DFT results

| formula | space group | case | theory | remark | result |
|---|---|---|---|---|---|
| InAlP2 (P-4m2) with Ge on 3.12% of the Al sites (3.4×10²⁰ cm⁻³) | - | ordered alloy, periodic array of neutral dopants, at the undoped r2SCAN lattice, no spin-orbit coupling | TASK on r²SCAN geometries | not checked against measurements | height of the conduction valley at 0.21 of the Γ-to-Z distance above the conduction band minimum in the pristine host 0.113 eV; doping-induced change in the separation from the CB minimum of the conduction valley at 0.21 along Γ→Z -0.028 eV; energy of the conduction valley at R relative to the band edge in the undoped host 0.117 eV; change on doping in the energy of the conduction valley at R relative to the band edge 0.007 eV |
| SiH4* dissociation to SiH3* and H* on the Co/Si-terminated CoSi(100) surface at a preadsorbed CH2CHCH2 coverage of 3.4 nm⁻² | - | A = 1.17 nm² | harmonic transition-state theory on r²SCAN+rVV10//rev-vdW-DF2 | the same calculation in rev-vdW-DF2 missed its lab check on clean surfaces' barriers; the layer rearranges into a higher form than its reference, and a lower one may exist; the slab's lower magnetic state isn't used | log10(k_rev/s⁻¹) at 300 °C, per site at unit coverages 8.9; log10 of the unblocked reaction probability per gas-surface encounter at 300 °C (no blocking by the layer) 0.0 |
| atomic F adsorbed on Si-terminated tetragonal WSi2(112) precovered with 12.1 O per nm² | - | 1.24 nm² cell | optB88-vdW//rev-vdW-DF2 | the same calculation in rev-vdW-DF2 missed its lab check on clean surfaces; the surface itself rearranges; the layer rearranges into a higher form than its reference, and a lower one may exist; may include a further rebuilding of the surface | adsorption energy, with more negative values meaning stronger binding -5.62 eV; ΔΔE_ads vs. clean surface (positive = weaker binding) 0.02 eV |
| clean rhodium (111) surface | - | ordered monolayer of the alcohol C12H26O (R-OH → RO* + ½ H2, R = dodecyl), surface density 5.36 molecules per nm², 1 in each cell | r²SCAN+rVV10 on rev-vdW-DF2 geometries | not checked against measurements | energy of reaction per attached molecule starting from the unfunctionalised substrate and the gas (negative if downhill) -1.23 eV; Φ_bare 5.25 eV |
| amorphous In-Ga-Zn oxide (In:Ga:Zn = 3:2:1) | - | In atom (bonded to 5 O; 2.54 Å from the defect) at an O vacancy (charge +2; the missing O was bonded to 1 In, 1 Ga and 1 Zn; nearest metals Ga at 2.2 Å, In at 2.5 Å, Zn at 2.6 Å, In at 3.1 Å and Ga at 3.5 Å) | LAK on r²SCAN geometries | such values missed their lab check, which had only other elements; a learned potential made the glass | ¹¹⁵In quadrupole coupling C_Q (eQV_zz/h) -270 MHz |
| ordered Hf0.5Zr0.5O2 | Pc, monoclinic | F_O-La_Hf pair, polar orthorhombic phase, Hf and Zr in alternate (001) planes, charge -1, spin 1/2, on the O site with 1 Hf and 2 Zr at a mean 2.11 Å, about C1 symmetry, nucleus: Hf with 7 O at 2.05 to 2.23 Å, 3.38 Å from the atom with the most spin | r²SCAN on HSE06 geometries | hardly checked against measurements for such a metal; the isotropic part lacks core polarization | isotropic hyperfine coupling constant of ¹⁷⁷Hf 25.6 MHz; ¹⁷⁷Hf anisotropic hyperfine parameter b (A∥ = a + 2b) -0.83 MHz |
| bare Ta(110) surface | - | surface Ta atom (bonded to 10 Ta, and to Si and Cl of the adsorbate; 0.1 Å above the adsorbate-free surface's top heavy atom; Ta-Ta 2.78 to 3.52 Å, Ta-adsorbate Si 2.47 Å, Ta-adsorbate Cl 2.55 Å; one of 2 alike) beside reacted SiCl4 (split into ClSi (on Ta) and 3 × Cl (on Ta)), at a coverage of 0.81/nm² | r²SCAN on r²SCAN+rVV10 geometries | other products may be lower | Bader charge on Ta in the ground state 0.23 e; q_Bader(Ta) with the core hole (hole charge included) -0.53 e |
| pristine Ir(111) | - | band of the C-H stretch of CH3 bonded to O (the highest in wavenumber of 3 such; one mode per cell) at the reacting site before the step OMe* + H* → MeOH (earlier: MeOH dissociates at a bond to H), simulation cell of 1.0 nm² | rev-vdW-DF2 | not checked against measurements | absolute IR intensity A per cell (E-field perpendicular to the surface) 16 km/mol |
| RhAl | Pm-3m, cubic | vanadium incorporated on the aluminum sublattice | PBEsol on r²SCAN geometries | not checked against measurements | V impurity formation energy, referenced to bulk V and bulk Al 2.00 eV |
| the reaction SiH2Br2* → SiH2Br* + Br* on Sc/Si-terminated ScSi(010) (axes c < a < b) | - | - | harmonic transition-state theory on r²SCAN+rVV10//rev-vdW-DF2 | the same calculation in rev-vdW-DF2 missed its lab check on barriers; it probably has a faster way to split; no saddle was found on the path | log10 of the reactive sticking probability at 300 °C 0.0 |
| clean (001)-oriented monoclinic HfO2 surface | - | surface Hf atom (bonded to 6 O, and to Cl of the adsorbate; 1.2 Å below the adsorbate-free surface's top heavy atom) beside reacted SiCl4 (split into Cl3Si (on Hf and O) and Cl (on Hf)), at a coverage of 0.95/nm² | r²SCAN+rVV10 | the surface is metastable, as it has a lower form; includes a rearrangement of the slab; other products may be lower | shortest Hf–O bond length 2.00 Å; d_max(Hf–O) 2.30 Å; hafnium–chlorine bond distance to the adsorbate 2.68 Å |
| amorphous multicomponent oxide with In, Ga and Zn cations in a mole ratio of 1:2:1 | - | Ga atom (bonded to 4 O; 3.11 Å from the defect) (the higher in shift of 2 such) at interstitial H (charge -1; as H on metal; nearest metals In at 1.7 Å, Ga at 2.5 Å, Ga at 3.1 Å, Ga at 3.1 Å and In at 3.2 Å) | r2SCAN | not checked against measurements; a learned potential made the glass; usually not the lowest form at this charge; without the cell's charged background, about 0.2 eV higher per unit of positive charge; with the core hole its sign may differ | initial-state ΔBE(Ga 1s) vs. the Ga mean in the defect-free film 0.00 eV; change in the atom's initial-state Ga 1s binding energy on introducing the defect -0.13 eV |
| (101) surface of α-cristobalite SiO2 with a single-silanol density of 4.9 nm⁻² | - | Zr atom (in a molecule with no bond to the surface; bonded to 3 N and 5 C) of intact adsorbed ZrCp(NMe2)3, at a coverage of 0.61/nm² | r²SCAN+rVV10 | at best metastable, as a reacted form is lower | shortest Zr–N bond length 2.03 Å; d_max(Zr–N) 2.18 Å; shortest Zr–C bond length 2.50 Å; d_max(Zr–C) 2.62 Å; vertical offset Δz from the highest non-H atom of the pre-adsorption surface 3.1 Å |
| W(110) at a terrace loading of 3.5 Br/nm² | - | etch step *WBr4 + *Br → WBr5(g) (the W is an adatom, and takes Br from the terrace), cell area 1.13 nm² | RPBE//r²SCAN+rVV10 | not checked against measurements; a structure isn't fully relaxed | reaction energy to the most stable adsorbed product state found 0.53 eV |
| a-In-Zn-O (cation ratio In:Zn = 1:5) | - | O atom (bonded to 1 In and 3 Zn; 3.39 Å from the defect) at an O vacancy with one H 2.3 Å away (charge -1; as H on metal; the missing O was bonded to 1 In and 4 Zn; the metals nearest to the vacant site are Zn at 1.5 Å, Zn at 1.7 Å, Zn at 2.0 Å, Zn at 2.4 Å and In at 2.4 Å) | r2SCAN | such values missed their lab check; a learned potential made the glass; it may ionize in a larger cell; metals trap two of the electrons, and in HSE06 such forms are almost never as stable as charge +1 | C_Q(¹⁷O) 2.05 MHz; EFG asymmetry parameter η 0.49 |
| the reaction TiI4(g) + 4 SiH2Cl2(g) → TiSi2(s) + 2 SiI2(g) + 8 HCl(g) | - | - | r²SCAN+rVV10//rev-vdW-DF2 | this method missed its lab check, putting depositions too far uphill | reaction energy (electronic) 9.75 eV; reaction Gibbs energy at 200 °C with all gaseous species at partial pressures of 1 bar 6.42 eV; reaction Gibbs energy at 300 °C with all gaseous species at partial pressures of 1 bar 5.77 eV; reaction Gibbs energy at 400 °C with all gaseous species at partial pressures of 1 bar 5.12 eV |